Calculated properties

r²SCAN predicts that orthorhombic InAg3Sr4 in Pmm2 has a worst-axis resistivity scaling figure of merit ρ_0 × λ of 36.7 ×10⁻¹⁶ Ω m².

r²SCAN predicts that tetragonal AuLa8Ge5 in I-4 has a worst-axis resistivity scaling figure of merit ρ_0 × λ of 114 ×10⁻¹⁶ Ω m².

r²SCAN+rVV10 predicts that monoclinic HfCr2K3Se6 in C2/m has a worst-axis resistivity scaling figure of merit ρ_0 × λ of 204 ×10⁻¹⁶ Ω m² and a spin polarization of the current of 100 %.

r²SCAN predicts that monoclinic Au2PdMg8 in C2/m has a worst-axis resistivity scaling figure of merit ρ_0 × λ of 16.3 ×10⁻¹⁶ Ω m².

r²SCAN gives Cu2Cr3AsS8 in R-3m a worst-axis resistivity scaling figure of merit ρ_0 × λ of 47.9 ×10⁻¹⁶ Ω m² and a spin polarization of the current of -16 %.

r²SCAN gives CaLa3GaSi3 in Pmm2 a worst-axis resistivity scaling figure of merit ρ_0 × λ of 193 ×10⁻¹⁶ Ω m².

r²SCAN gives rhombohedral PaEuP2 in R-3m a worst-axis resistivity scaling figure of merit ρ_0 × λ of 35.3 ×10⁻¹⁶ Ω m².

r²SCAN gives La2Au3ZnSn4 in P-4m2 a worst-axis resistivity scaling figure of merit ρ_0 × λ of 77.0 ×10⁻¹⁶ Ω m².

r²SCAN+rVV10 gives orthorhombic RhSr4 in Cmce a worst-axis resistivity scaling figure of merit ρ_0 × λ of 33.2 ×10⁻¹⁶ Ω m².

r²SCAN predicts that SrNi3Cu9 in C2/m has a worst-axis resistivity scaling figure of merit ρ_0 × λ of 15.6 ×10⁻¹⁶ Ω m².

r²SCAN predicts that orthorhombic Ga5Pt2Ca in Immm has a worst-axis resistivity scaling figure of merit ρ_0 × λ of 21.6 ×10⁻¹⁶ Ω m².

r²SCAN gives orthorhombic Pt2ErSi in Pnma a worst-axis resistivity scaling figure of merit ρ_0 × λ of 37.5 ×10⁻¹⁶ Ω m².

r²SCAN gives NbRuRhPt in Pmmm a worst-axis resistivity scaling figure of merit ρ_0 × λ of 12.2 ×10⁻¹⁶ Ω m².

r²SCAN predicts that NiPd2Sn4 in R-3m has a worst-axis resistivity scaling figure of merit ρ_0 × λ of 22.8 ×10⁻¹⁶ Ω m².

r²SCAN gives monoclinic Mo2Pr2C3 in P21/c a worst-axis resistivity scaling figure of merit ρ_0 × λ of 42.1 ×10⁻¹⁶ Ω m².

r²SCAN+rVV10 predicts that hexagonal Ni2AsSe2 in P63/mmc has a worst-axis resistivity scaling figure of merit ρ_0 × λ of 29.0 ×10⁻¹⁶ Ω m².

r²SCAN predicts that orthorhombic Pt5Y3 in Cmcm has a worst-axis resistivity scaling figure of merit ρ_0 × λ of 24.5 ×10⁻¹⁶ Ω m².

r²SCAN gives tetragonal GaAg3Sc4 in P4/mmm a worst-axis resistivity scaling figure of merit ρ_0 × λ of 19.5 ×10⁻¹⁶ Ω m².

r²SCAN gives rhombohedral Co3Cu3S8 in R-3m a worst-axis resistivity scaling figure of merit ρ_0 × λ of 23.7 ×10⁻¹⁶ Ω m².

r²SCAN predicts that trigonal GaPdLi in P-3m1 has a worst-axis resistivity scaling figure of merit ρ_0 × λ of 10.5 ×10⁻¹⁶ Ω m².

r²SCAN gives tetragonal In2Mg2Ba in P4/mmm a worst-axis resistivity scaling figure of merit ρ_0 × λ of 17.9 ×10⁻¹⁶ Ω m².

r²SCAN gives tetragonal Pd2ScLa in P4/mmm a worst-axis resistivity scaling figure of merit ρ_0 × λ of 11.2 ×10⁻¹⁶ Ω m².

r²SCAN predicts that hexagonal Ga3RhY3Ge2 in P-62m has a worst-axis resistivity scaling figure of merit ρ_0 × λ of 38.5 ×10⁻¹⁶ Ω m².

r²SCAN gives triclinic Pt2IrNi8 in P-1 a worst-axis resistivity scaling figure of merit ρ_0 × λ of 11.3 ×10⁻¹⁶ Ω m² and a spin polarization of the current of 35 %.